Computed values

| crystal | space group | system | method | remark | result | observed |
|---|---|---|---|---|---|---|
| Mo | Im-3m | (110) surface, 13.4 Å film | GGA-PBE | - | N(E) within ~0.2 eV of EF 0.828 states/eV per atom | - |
| L12 Fe3Ni | - | - | r²SCAN | doubtful | atomic volume 12 Å³ per atom | - |
| TaMoSe4 | C2/m | - | optB88-vdW | doubtful | N(E) within ~0.4 eV of EF 0.481 states/eV per atom | - |
| Sn8Sb4BrCl3 | #166 | - | MACE-MPA-0 (machine-learned potential) | - | atomic volume 31 Å³ per atom | - |
| ScIn3AlGaN6 | #8 | - | HSE03 | - | calculated energy gap 1.9 eV | - |
| IrPtSi2(010) | #11 | 3.5 Å film | DFT-LDA | - | calculated energy gap 0.0 eV | - |
| calcium metavanadate(110) | #12 | 6.9 Å film | r²SCAN | - | calculated Eg^dir 3.126 eV | - |
| Ti2TaWSi4 | #25 | - | r²SCAN | - | atomic volume 15 Å³ per atom | - |
| MnZnS2 | #123 | - | GGA-PBEsol | doubtful: it includes the strain energy of another functional's geometry | E_mix (ref. MnS and ZnS, both Fm-3m) -6.897 meV/atom | - |
| La3Sn7 | Cmmm | (100) surface, 6.8 Å film | r²SCAN | - | surface energy 0.8 J/m2 | - |
| Na2Li2Ba3SrH12 | #115 | Li-site Hg, 1 in 4 | MACE-MPA-0 (machine-learned potential) | - | energy of substitution 3.2 eV | - |
| InGa5N6 | P1 | neutral Ga vacancy (site 2 of 5), 24-atom cell, from the pure elements | MACE-MPA-0 (machine-learned potential) | - | ΔEf 6.8 eV | - |
| potassium fluoride | - | (001)-oriented film, about 14 Å thick, with Ag for the outermost K | HSE06@PBE | - | EA 4.1 eV | - |
| HfGeO4 | P21/c | - | DFT-LDA | - | calculated energy gap 2.5 eV | - |
| zincblende indium(III) nitride(110) | - | 3.6 Å film | WC | - | EA 4.4 eV | InN (P63mc): electron affinity = 5.8 eV |
| zirconium titanate(100) | #51 | 7.8 Å film | MACE-MPA-0 (machine-learned potential) | - | surface energy 0.6 J/m2 | - |
| W3Al | #71 | - | WC | - | N(E) within ~0.4 eV of EF 0.617 states/eV per atom | - |
| InGaAl2N4 | #8 | - | PBE0 | - | calculated widest DOS gap near the Fermi level EF 3.510 eV; calculated E_LUMO − E_HOMO 3.510 eV | - |
| CaMgRb2F6 | #225 | - | PET-MAD-S 1.6+D3(BJ) (machine-learned potential) | doubtful: the cell and its end members may not have kept one structure | E_mix (ref. MgRbF3 and CaRbF3, both Pm-3m) -11.46 meV/atom | - |
| TaNO(100) | #12 | 18.6 Å film | PW91 | doubtful: it includes the strain energy of another functional's geometry | surface energy 1.0 J/m2 | - |
| rhombohedral BiAlO3 | R3c | Pb substituting for Bi, 1 in 8 | GGA-PBEsol | - | net μ_spin per cell 0.923 Bohr magnetons; largest on-site spin moment 0.184 Bohr magnetons | - |
| W3MoS8 | #187 | S-site Sb (site 2 of 4), 1 in 24 | MACE-MPA-0+D3(BJ) (machine-learned potential) | - | energy of substitution 2.6 eV | - |
| KNa2Nb3O9 | #156 | - | AM05 | - | CBM effective mass 0.80 mₑ | - |
| Ce2BiO2(101) | #139 | 3.8 Å film | GGA-PBEsol | - | work function 2.4 eV | - |
| BiAs3SeTe5 | #8 | - | PET-MAD-S 1.6+D3(BJ) (machine-learned potential) | - | K0 25 GPa | - |
| PtNiAl3 | P3m1 | (11-20) surface, 8.2 Å film | DFT-LDA | - | calculated energy gap 0.0 eV | - |
| HfSn3S8 | #8 | neutral S vacancy (site 1 of 8), 24-atom cell | HSE | - | calculated widest DOS gap near the Fermi level EF 0.325 eV; calculated E_LUMO − E_HOMO 0.063 eV; net μ_spin per cell 0.001 Bohr magnetons; largest on-site spin moment 0.001 Bohr magnetons | - |
| InGaAlAs3 | - | (11-20)-oriented film, about 8 Å thick (on the ordered crystal's own axes), with N for the outermost As | HSE06@PBE | - | calculated Eg^dir 1.551 eV | - |
| LiSc2Pt | #225 | Sc-site Y, 1 in 16 | SCAN | - | N(E) within ~0.4 eV of EF 0.618 states/eV per atom | - |
| thallium gallium ditelluride | #140 | Ga-site Cd, 1 in 8 | r²SCAN | - | unit cell dimension a 8.495 Å; lattice constant c 6.986 Å; average distance from the impurity site to the 4 nearest atoms 2.849 Å; change in average atomic volume -0.789 % | - |
| tungsten disulphide | #194 | 2D form, 2 layers | rev-vdW-DF2 | - | directionally averaged hole effective mass (harmonic mean) 0.932 mₑ | - |
| Ge3Si2C | #156 | Si-site Ga (site 1 of 2), 1 in 8 | r²SCAN | - | N(E) within ~0.4 eV of EF 0.110 states/eV per atom | - |